BEEF-vdW run on MnPt14Pd [P4/mmm], neutral Pt vacancy (site 3 of 5), 32-atom cell, from the pure elements (remark: doubtful: it includes the strain energy of another functional's geometry) finished: formation enthalpy = 0.83 eV
PBEsol run on monoclinic CaAg2IrF8 [P2/m], neutral H in an interstitial position (H(i)), 36 atoms per supercell, pure elements as reference (remark: doubtful) finished: formation enthalpy = 0.84 eV
r2SCAN run on tetragonal HfSiS [P4/nmm], neutral S vacancy (VS), 24 atoms per supercell, pure elements as reference finished: formation enthalpy = 3.87 eV
PBEsol run on orthorhombic Cu2ZnSnSe2Te2 [Fmm2], neutral Zn on the Cu site (ZnCu), 32 atoms per supercell, pure elements as reference finished: formation enthalpy = -0.32 eV
r2SCAN run on monoclinic In2Ga2N3As [Cm], neutral In vacancy (VIn) (next to 2 N), 32 atoms per supercell, pure elements as reference finished: formation enthalpy = 0.63 eV
r2SCAN+D3(BJ) run on Hf3ZrS2Se6 [P3m1], neutral Se-on-S antisite (site 2 of 2), 36-atom cell, from the pure elements finished: formation enthalpy = 0.49 eV
r2SCAN+D3(BJ)-ATM run on trigonal Sc3Pd2Al3Si [P31m], neutral Pd on the Sc site (PdSc), 54 atoms per supercell, pure elements as reference finished: formation enthalpy = 0.81 eV
PBEsol run on orthorhombic HfZr2Ni4Bi4 [Fmm2], neutral Bi vacancy (VBi) (8-fold site), 33 atoms per supercell, pure elements as reference finished: formation enthalpy = 4.60 eV